Computed values

SrWO4(112) on a SrH2(100) substrate; r2SCAN+rVV10; work of separation 1.10 J/m²; shortest distance across 2.00 Å; interface dipole -0.129 eV
Hf2Ge(101) on a TaAs2(10-1) substrate; r2SCAN+rVV10; work of separation 2.71 J/m²; shortest distance across 2.59 Å; contact potential -1.43 eV
Sb2Se3(100) on a BaB2Se6(001) substrate; r2SCAN+rVV10; work of separation 0.212 J/m²; shortest distance across 3.48 Å; interface dipole -0.0167 eV
F-43m SiGe(110) on P-3m1 CaMg2Sb2(0001); r2SCAN+rVV10; work of separation 0.982 J/m²; shortest distance across 2.52 Å; interface dipole 1.51 eV
cubic C(100) on a Si(100) substrate, fit 3; r2SCAN+rVV10; work of separation 5.07 J/m²; shortest distance across 1.91 Å; interface dipole 1.89 eV
rhombohedral BaTiO3(11-20) on a Ge(110) substrate, fit 2; r2SCAN+rVV10; work of separation 1.11 J/m²; shortest distance across 1.86 Å; interface dipole -1.18 eV
AlB2(0001) on a Cu(111) substrate, fit 2; r2SCAN+rVV10; work of separation 3.36 J/m²; shortest distance across 2.05 Å; contact potential 1.11 eV
Ti5Si4(001) on an ErAuSn(100) substrate; r2SCAN+rVV10 (remark: this method failed a lab check: work of separation); work of separation 2.90 J/m²
Pnma CaZrO3(100) on F-43m BP(110); r2SCAN+rVV10; work of separation 1.82 J/m²; shortest distance across 1.46 Å; interface dipole -2.02 eV
Pm-3m SrTiO3(110) on I4mm Pb2ZrTiO6(110) [perovskite (100)]; r2SCAN+rVV10; work of separation 1.32 J/m²; shortest distance across 1.96 Å; interface dipole -0.697 eV
InI(001) on a ZrMo2O8(001) substrate; r2SCAN+rVV10; work of separation 0.341 J/m²; shortest distance across 2.44 Å; interface dipole -0.189 eV
BaSrTi2O6(110) [perovskite (100)] on a BiI3(01-12) substrate; r2SCAN+rVV10; work of separation 0.473 J/m²; shortest distance across 2.42 Å; interface dipole -0.934 eV
Co2Al9(001) on a PrSF(001) substrate; r2SCAN+rVV10 (remark: this method failed a lab check: work of separation); work of separation 1.13 J/m²
Rh(001)–Ca-terminated CaSnO3(010) interface; r2SCAN+rVV10 (remark: this method failed a lab check: a work of adhesion's change between two substrates); work of separation 1.29 J/m²; work of adhesion (at most twice the metal's surface energy) 1.29 J/m²; contact angle 126 degrees
P-3m1 La2O3(0001) on F-43m ZnS(111)B, fit 2; r2SCAN+rVV10; work of separation 0.957 J/m²; shortest distance across 1.87 Å; interface dipole -0.249 eV
P4/mmm SrNb4O6(001) on Im-3m V(100); r2SCAN+rVV10; work of separation 3.66 J/m²; shortest distance across 1.95 Å; contact potential -0.695 eV
R-3m RbDyO2(0001) on 6H SiC(0001)B; r2SCAN+rVV10; work of separation 0.574 J/m²; shortest distance across 3.11 Å; interface dipole -2.98 eV
Sn(100) on a ZnTe(110) substrate; r2SCAN+rVV10 (remark: this method failed a lab check: work of separation); work of separation 0.347 J/m²
NdGa2(0001) on a TiSi2(010) [Fddd] substrate; r2SCAN+rVV10; work of separation 2.53 J/m²; shortest distance across 2.87 Å; contact potential -0.799 eV
I4/mmm In(101) on P6/mmm TiB2(0001), fit 3; r2SCAN+rVV10; work of separation 3.00 J/m²; shortest distance across 2.85 Å; contact potential -0.927 eV
AuZn(110) on an AgInTe2(110) substrate; r2SCAN+rVV10 (remark: this method failed a lab check: work of separation); work of separation 1.06 J/m²
Immm LiC(101) on Fm-3m Li2S(110); r2SCAN+rVV10; work of separation 0.494 J/m²; shortest distance across 2.31 Å; interface dipole -1.26 eV
Ni3B(010) on a Cu(100) substrate, fit 4; r2SCAN+rVV10; work of separation 4.21 J/m²; shortest distance across 2.30 Å; contact potential 0.346 eV
AlGaN2(110) [wurtzite (10-10)] on a SrIn2O4(001) substrate, fit 3; r2SCAN+rVV10; work of separation 2.29 J/m²; shortest distance across 1.80 Å; interface dipole 0.920 eV
HoRh(110) on a Ni2B(101) substrate; r2SCAN+rVV10; work of separation 3.76 J/m²; shortest distance across 2.43 Å; contact potential -1.17 eV
P63mc CdS(10-10) on Pm-3m CsHgF3(100); r2SCAN+rVV10; work of separation 0.829 J/m²; shortest distance across 2.24 Å; interface dipole 0.855 eV
V(110) on Y2SiO5(001) (X2 oxyorthosilicate structure); r2SCAN+rVV10 (remark: this method failed a lab check: a work of adhesion's change between two substrates); work of separation 1.64 J/m²; work of adhesion (at most twice the metal's surface energy) 1.64 J/m²; contact angle 116 degrees
Ba2NF(0001) on a WSe2(0001) substrate, fit 2; r2SCAN+rVV10; work of separation 0.356 J/m²; shortest distance across 2.79 Å; interface dipole -0.828 eV
Ca2Ta2O7(100) on a CaTe(100) substrate; r2SCAN+rVV10; work of separation 0.730 J/m²; shortest distance across 2.15 Å; interface dipole 0.616 eV
Ag(100) on an As2S3(010) substrate; r2SCAN+rVV10 (remark: this method failed a lab check: work of separation); work of separation 0.720 J/m²
HoAs(100) on a Te(10-10) substrate; r2SCAN+rVV10 (remark: this method failed a lab check: work of separation); work of separation 0.490 J/m²
CdP2(100) on an InP(100) substrate; r2SCAN+rVV10; work of separation 0.766 J/m²; shortest distance across 2.45 Å; interface dipole -0.275 eV